r²SCAN+rVV10 run on a single Ir adatom at a B step (with a triangular microfacet), with Ru in every second site of its edge, of Ir(111) (remark: this method missed its lab check on barriers; the slab's magnetism may be an artefact; the added element's arrangement is assumed) finished: step-descent barrier by exchange, from the upper step edge = 0.445 eV, EES (exchange), descent saddle relative to terrace saddle = -0.123 eV